{"compound": "USSe", "space_group": "Pnma", "method": "PBEsol", "a-axis lattice constant [angstrom]": 7.173, "lattice parameter b [angstrom]": 4.002, "c-axis length [angstrom]": 8.534, "ρ [g/cc]": 9.465, "mean NN distance [angstrom]": 2.780, "average distance from U to its 9 nearest neighbors [angstrom]": 2.872}